1. TiNb5CoNi5 in Imm2: BEEF-vdW theoretical band gap 0.00 eV
2. Zn6TiZr5 in No. 65, (010) surface, 13.8 Å film: HSE12 theoretical band gap 0.00 eV
3. MoCsTeO6 in No. 149, (11-20) surface, 8.0 Å film: DFT-HSE06 (remark: doubtful: the cells may differ in a second way, such as a distortion that only some of them made, so their differences needn't come from the stated change) theoretical band gap 0.00 eV
4. K2MgZrSe3S in Pm: QSGW theoretical band gap 2.45 eV
5. TiTa5W6 in Immm, (001) surface, 20.3 Å film: vdW-DF2 theoretical band gap 0.00 eV
6. YFBr2 in P63/mmc, sheet, 2 layers: HSE12s theoretical band gap 5.30 eV
7. Hf2ZnC in R-3m, (11-20) surface, 6.5 Å film: DFT-HSE06 theoretical band gap 0.00 eV
8. CuNiMo in No. 187: DFT (LDA) theoretical band gap 0.00 eV
9. SrMgGe in Pnma, (100) surface, 7.8 Å film: DFT-HSE06 theoretical band gap 0.23 eV
10. Ta5Mo4 in I4/mmm, (100) surface, 19.3 Å film: DFT-r2SCAN theoretical band gap 0.00 eV
11. HgZnCd4S3Te3 in No. 8: DFT-HSE06 theoretical band gap 0.75 eV
12. NbRbCs2OF5 in No. 107: DFT-HSE06 theoretical band gap 0.00 eV